HSE06 on r2SCAN geometries predicts that a Zn atom (bonded to 4 O at 1.97 to 2.09 Å) in a-In–Ga–Zn–O with cation ratio In:Ga:Zn = 1:3:6 (pristine structure from quench run 8) (remark: such values missed their lab check; a learned potential made the glass) has a ⁶⁷Zn NQCC (C_Q) of 18.0 MHz.
HSE06 on r2SCAN geometries gives a Zn atom (bonded to 4 O; 3.27 Å from the defect) at an O vacancy holding two H (charge +2; as one H on metal and a hydroxyl; the missing O was bonded to 4 Zn; nearest metals Zn at 1.9 Å, Zn at 1.9 Å, Zn at 2.1 Å, Zn at 3.2 Å and Zn at 3.4 Å) in indium zinc oxide (amorphous, 1 In per 3 Zn) (remark: such values missed their lab check; a learned potential made the glass; the sign means little, as η is near 1) a ⁶⁷Zn NQCC (C_Q) of 13.0 MHz.